{"compound": "α-quartz SiO2(10-10) with 7.6 vicinal silanols per nm²", "system": "surface O atom (bonded to Si, and to O of the adsorbate; 2.2 Å below the adsorbate-free surface's top heavy atom) beside adsorbed atomic O, coverage 0.76 per nm²", "method": "HSE06 ΔSCF on r2SCAN+rVV10 geometries", "remark": "its lab check passed, but had no case like this; at best metastable, as a reacted form is lower; a bond of the surface opens; less sure, as electrons probably drifted into a level that the hole pulls down", "O 1s binding energy (referenced to the vacuum level of the adsorbate-free surface, calibrated to one measured line) [eV]": 539.33, "O 1s chemical shift referenced to the substrate's own O 1s line [eV]": 1.24}